DFT results

1. amorphous gallium-zinc oxide (2:1 Ga:Zn), O atom (bonded to 3 Ga; 2.88 Å from the defect) at an O vacancy holding one H (charge -1; as H on metal; the missing O was bonded to 3 Ga; nearest metals Ga at 1.6 Å, Ga at 1.7 Å, Ga at 2.2 Å, Zn at 3.3 Å and Ga at 3.5 Å): LAK on r2SCAN geometries (remark: such values missed their lab check; a learned potential made the glass; metals trap two of the electrons) ¹⁷O quadrupole coupling constant (C_Q) 4.98 MHz
2. AlN in F-43m, Sc on Al's site at the intrinsic stacking fault on (111), charge 0: HSE06 on r2SCAN geometries (VASP) (remark: not checked against measurements) E<sub>seg</sub> at the site nearest the fault plane, negative for binding -0.056 eV, segregation energy at the lowest-energy site near the fault (negative = bound) -0.092 eV
3. 4H-SiC, pair made of a C-site vacancy and an Al substitutional on Si, 4H polytype, charge -2, Cs symmetry, local vibrational mode: the 2nd highest of 3, mostly of atoms other than the defect's Al, in a phonon gap: r2SCAN kinetic energy fraction of the mode localized on the larger contributor of the 2 C neighbors at 2.05 Å from the defect Al 0.31, lesser of the fractional contributions to the mode kinetic energy from the 2 C neighbours 2.05 Å away from the Al of the defect 0.30, kinetic energy distribution (KED) fraction for the Al atom in the defect 0.04
4. Nb(CH<sub>3</sub>)<sub>3</sub>Cl<sub>2</sub>* → Nb(CH<sub>3</sub>)<sub>3</sub>Cl* + Cl* on the Si-terminated NbSi<sub>2</sub>(10-12) surface with 6.5 CH<sub>3</sub>/nm² preadsorbed, lateral cell area: 1.53 nm²: rev-vdW-DF2 (remark: this method missed its lab check on clean surfaces' barriers; the barrier may be far too high, as the path may not begin at the reactant's lowest pose; the surface itself rearranges; the layer rearranges into a higher form than its reference, and a lower one may exist; may include a further rebuilding of the surface; no saddle was found on the path) E<sub>a</sub>,app along the proposed path (gas-phase reactant as reference) 1.23 eV
5. m-phase HfO<sub>2</sub>(001) on an amorphous SiO<sub>2</sub> layer, O vacancy (charge +1; spin moment 1 μB; 0.8 Å into the monoclinic HfO2 from the interface; nearest its centre are Hf at 1.9 Å, Hf at 2.2 Å and O at 2.4 Å) in a stack: PBEsol on HSE06 geometries (remark: atoms' shifts narrowly missed their lab check; one small model of the interface) initial-state ΔBE(O 1s) due to the defect (single atom, lower ΔBE of 2 site types 3.1 Å from defect center) 0.27 eV, defect-induced initial-state O 1s binding-energy shift for one atom 3.1 Å from the defect center (higher-valued of 2 site types at that distance) 0.39 eV, initial-state O 1s binding energy shift due to the defect, for a single atom 3.2 Å from the defect centre 0.39 eV, initial-state Hf 4f binding energy shift due to the defect, for a single atom 3.5 Å from the defect centre 0.19 eV, initial-state ΔBE(O 1s) due to the defect (single atom, lower ΔBE of 2 site types 3.6 Å from defect center) 0.21 eV, defect-induced initial-state O 1s binding-energy shift for one atom 3.6 Å from the defect center (higher-valued of 2 site types at that distance) 0.31 eV
6. LaCl<sub>3</sub> in its bulk form in P63/m, etch reaction LaCl3(s) + NMe3(g) → LaCl3(NMe3)(g): RPBE//r2SCAN+rVV10 (remark: only r2SCAN+rVV10 has a lab check's verdict) overall energy of reaction per atom etched 0.56 eV
7. wurtzite ZnO in #186, pair made of a Zn-site vacancy and an Ag substitutional on Zn, total magnetic moment 1 μB for q = -2 and 0 μB for q = -3: HISS (remark: the pair isn't bound at some charges; an unsure charge correction; this method missed its lab check) charge-state transition level (2−/3−) referenced to the VBM 2.73 eV, charge-state transition level (2−/3−) under the CBM 0.73 eV
8. MnCl<sub>2</sub> in its bulk form in R-3m, etch reaction MnCl2(s) + 2 HCOOH(g) → Mn(HCOO)2(g) + 2 HCl(g): r2SCAN+rVV10 overall energy of reaction per atom etched 2.66 eV
9. splitting of surface-bound AlCl₃ into surface-bound AlCl₂ and Cl on the Al/Ir-terminated (110) face of IrAl already carrying 2.9 PF₃ adsorbates per square nanometer, 1.02 nm² cell: rev-vdW-DF2 (remark: this method missed its lab check on clean surfaces' barriers) energy barrier for the surface reaction from the adsorbed initial state 0.33 eV, TS energy vs. gas-phase reactant -1.73 eV
10. Zr3Al in Pm-3m, added Zr atom, having taken the site of one Al, which it pushed off: LAK + defect scattering theory (remark: not checked against measurements; a host atom left its site as it relaxed) residual resistivity increase per at.% of defects, dilute limit 67.1 μΩ cm per at.%
11. an α-In2Se3-type monolayer of AlInSe2Te (Se-Al-Te-In-Se from the bottom), the polar form is the one with its fourfold metal below, in a form with the polarity reversed, on its own relaxed lattice: PBEsol (remark: not checked against measurements; rough, as the gap is nearly or fully closed; the gap closes away from the polar form, so it's sensitive to the k-mesh; the polar form is unstable) energy relative to the polar form -167.66 meV per 5-atom cell
12. amorphous In-Zn oxide (In:Zn = 1:5), O atom (of a hydroxyl; neighbours Zn at 1.99 Å (which has 4 O), Zn at 2.04 Å (4 O), Zn at 2.07 Å (5 O); H at 0.999 Å; 1.0 Å from the defect) at interstitial H (charge +1; as a hydroxyl; nearest metals Zn at 2.3 Å, Zn at 2.4 Å, Zn at 2.6 Å, Zn at 2.7 Å and Zn at 2.8 Å): HSE06 ΔSCF on r2SCAN geometries (remark: a learned potential made the glass; includes a lasting rearrangement of the glass; without the cell's charged background, about 0.2 eV higher per unit of positive charge) O 1s XPS binding energy shift vs. the mean over O atoms in the defect-free film 0.89 eV
13. Pca2₁ ZrO<sub>2</sub> with La on 6.25% and Ta on 6.25% of the cation sites, (001) film, +2% biaxial strain, one Zr<sub>28</sub>La<sub>2</sub>Ta<sub>2</sub>O<sub>64</sub> SQS: r2SCAN+rVV10 average anion off-centring along the polar direction, relative to the fluorite sites 0.248 angstrom
14. CHNH* dissociation into CH* + NH* on ScSi(010) with a mixed Sc/Si termination (c < a < b): RPBE//rev-vdW-DF2 energy barrier for the surface reaction from the adsorbed initial state 1.18 eV
15. splitting of chemisorbed SiCl<sub>3</sub>CH<sub>3</sub> into adsorbed SiCl<sub>2</sub>CH<sub>3</sub> and a chlorine adatom on Si-terminated Mo<sub>5</sub>Si<sub>3</sub>(110): harmonic transition-state theory on r2SCAN+rVV10//rev-vdW-DF2 (remark: the same calculation in rev-vdW-DF2 missed its lab check on barriers) log10(k<sub>f</sub>/s⁻¹) at 200 °C 4.6, log10(k<sub>f</sub>/s⁻¹) at 300 °C 5.9, log10(k<sub>f</sub>/s⁻¹) at 400 °C 6.8, log10 of the backward rate constant in site⁻¹ s⁻¹ at 300 °C and unit coverages -4.7, log10 of the fraction of gas-phase collisions with the surface that lead to reaction at 300 °C -6.7
16. polar orthorhombic Hf<sub>0.5</sub>Zr<sub>0.5</sub>O<sub>2</sub> (space group 29) with cation-site Mg at 3.12% and compensating O vacancies on 1.56% of the O sublattice, (001) epitaxial film, +1% biaxial strain, alloy modeled by one Zr<sub>16</sub>Hf<sub>15</sub>MgO<sub>63</sub> SQS, polarization reversal of 32 formula units along the lowest path found without constraints: LDA (remark: not checked against measurements; the path passes a structure below both polar states; the saddle is unconfirmed) switching barrier E<sub>b</sub> 24.6 meV per formula unit
17. amorphous indium-gallium oxide (3:1 In:Ga), O atom (neighbours Ga at 1.94 Å (which has 5 O), In at 2.17 Å (6 O), In at 2.26 Å (5 O), In at 2.26 Å (5 O)), pristine, quenched model 8, 1 eV broadening, energies calibrated against the measured ZnO peak: r2SCAN with half a core hole (remark: such values missed their lab check; a learned potential made the glass) E<sub>onset</sub> (O K-edge, σ = 0.25 Mb) 531.49 eV, absorption-weighted mean photon energy ⟨E⟩ at the O K edge from 528 to 548 eV 538.76 eV, photon energy of the 1st of 4 absorption maxima at the oxygen K edge 533.7 eV, O K-edge NEXAFS peak energy (2nd peak out of 4) 537.3 eV, O K-edge absorption peak energy (3rd of 4 peaks) 540.2 eV, location of the 4th of 4 maxima in the O K-edge absorption cross-section 546.3 eV
18. Zr(N(CH3)2)4 on a clean Al(111) slab, 0.91 intact molecules per nm²: r2SCAN+rVV10 substrate deformation energy E<sub>def</sub>,sub 0.60 eV, E(adsorbate in adsorbed geometry) − E(relaxed free adsorbate) 2.86 eV, interaction energy between the deformed adsorbate and the deformed surface -5.38 eV, nonlocal dispersion contribution to the adsorption energy -0.88 eV
19. Al replacing W at the (211) twin in C11b-structured WSi<sub>2</sub>, solute on the W site 1.6 Å away from the interface plane, boundary area of 0.85 nm² per solute atom: r2SCAN (remark: not checked against measurements) solute segregation energy, referenced to a substitutional site in bulk WSi<sub>2</sub> (negative values favour segregation) -1.30 eV
20. surface-fluorinated β-Ga<sub>2</sub>O<sub>3</sub>(010), 11.6 F nm⁻², ligand transfer F* + SiHCl(CH3)2 → Cl* + SiHF(CH3)2, which hands Cl to a top Ga atom (originally bonded to 3 F and 2 O), A = 1.37 nm² per surface cell: HSE06-D3(BJ)//r2SCAN+rVV10 (remark: not checked against measurements; the ligand ends on another atom; the surface is metastable, as it has a lower form) reaction energy from the most strongly bound state found to the separated products 1.09 eV
21. OsAl in #221, isolated [100] nanowire with a diameter of 0.48 nm, made, 4-atom Al<sub>2</sub>Os<sub>2</sub> repeat unit: r2SCAN (remark: a lower magnetic state may have been missed) Fermi-level DOS per atom 0.642 states/(eV atom)
22. amorphous In-Ga-Zn oxide (In:Ga:Zn = 4:1:1), In atom (bonded to 5 O at 2.04 to 2.54 Å), defect-free, quenched sample 7: r2SCAN (remark: such values missed their lab check, which had only other elements; a learned potential made the glass) C_Q (e²qQ/h) of ¹¹⁵In 171 MHz, EFG asymmetry parameter η 0.66
23. F (interstitial) at the (110) RuAl // (0001) Ti coincidence interface, 10:18 surface-cell matching with a 5.3° twist, titanium strained in plane by -2.2% and -4.2%, one interstitial solute per 1.26 nm² at its most stable site: r2SCAN (remark: not checked against measurements; an idealized interface, with no sites tried inside the Ti; a lower, rearranged form isn't counted; it has slipped into the other material's first layer) E<sub>seg</sub> relative to a bulk RuAl interstitial site (negative = bound) -4.07 eV
24. 19.6 O atoms nm⁻² on initially bare Si<sub>0.5</sub>Ge<sub>0.5</sub>(100) with p(2×2) buckled dimers, reaction 1/2 O2(g) → O(surface), A = 1.23 nm² per surface cell: RPBE//r2SCAN+rVV10 (remark: r2SCAN+rVV10 missed its lab check on metals; a rebuilt layer, which a real surface needn't reach; one random arrangement of the alloy) average reaction energy from zero to this coverage -3.45 eV, avg. reaction energy, initial coverage 13.1 nm⁻², final coverage as stated -3.22 eV
25. cubic ZnS, I substitutional on S: HSE06 (remark: this method missed its lab check) most positive stable charge 1 e, lower limit of the stable charge states 0.00 e
26. H-terminated diamond(111), with one H on each top C atom, ordered monolayer of the alkene C8H8 (C-H* + R-CH=CH2 → C-CH2CH2R*, R = phenyl), coverage 3.65 molecules nm⁻², 1 per surface cell: optB88-vdW on rev-vdW-DF2 geometries (remark: not checked against measurements) reaction energy per molecule relative to the uncoated surface and gas-phase molecules (negative = favorable) -0.63 eV
27. H diffusion into the Al/Ru-terminated RuAl(110) surface, H coverage 1.3 atoms/nm², from the most stable subsurface site up to 2.15 Å deep to the most stable site at 2.15–4.3 Å depth, tunneling neglected: r2SCAN+rVV10 + harmonic transition-state theory on rescaled rev-vdW-DF2 geometries and vibrations (remark: not checked against measurements; the slab may have a lower magnetic state) log₁₀(k/s⁻¹) at 200 °C 10.7, log₁₀(k/s⁻¹) at 300 °C 11.1, log₁₀(k/s⁻¹) at 400 °C 11.5
28. reaction H2* → 2 H* on Si-terminated PtSi(011) (axes b < a < c) precovered with 15.8 Si per nm², lateral cell area: 1.58 nm²: rev-vdW-DF2 (remark: this method missed its lab check on clean surfaces' barriers; the surface itself rearranges; the layer rearranges into a lower form than its reference; an adsorbed state may be short-lived; the search may have missed a lower arrangement of the layer) reverse activation barrier from the separately adsorbed products 1.88 eV
29. low-cristobalite SiO<sub>2</sub>(101) carrying 4.9 single (Q³) SiOH groups per 100 Å², reaction O-H* + SiMe3(NHSiMe3) + MeNH2 → O-SiMe3* + SiMe3(NH2) + MeNH2 (first ligand exchange), lateral cell size 1.63 nm²: r2SCAN+rVV10 (remark: this method missed its lab check on barriers; a higher saddle may lie on the way; a lower path may exist; the saddle covers only a later part of the step; the saddle covers only part of the step) reverse activation energy from an intermediate 0.07 eV
30. Mo in #229, ordered alloy with Te substituting for 1 of 16 Mo atoms, charge-neutral Mo<sub>15</sub>Te cell with Pm-3m symmetry, uniaxial tensile loading along [100], all other stress components relaxed to zero: r2SCAN (remark: not checked against measurements; earlier instabilities weren't tested) ideal tensile strength (first maximum of the true stress) 23.6 GPa, engineering tensile strain at peak stress 13.4 %, relative change in ideal tensile strength (ITS) compared with the undoped material -25.1 %
31. MgO in Fm-3m, Os on Mg's site, net spin 0 μB at charge 0 and 1 μB at charge -1: DD-r2SCAN (remark: from an extrapolated curve; such barriers missed their lab check, and real ones can be far lower) Marcus electron-capture barrier, q = 0 0.11 eV
32. gas-phase ligand exchange Ru(C2H5)Cp(CO)2 + Al(CH3)3 → Ru(C2H5)(CH3)(CO)2 + Al(CH3)2Cp: r2SCAN-D4//ωB97X-D3(BJ) (ωB97X-V for some structures) (remark: not checked against measurements; DFT didn't confirm the whole path) relative enthalpy ΔH of the singlet TS in step 1 of 2 at 298 K (separated reactants as zero) 95.5 kJ mol⁻¹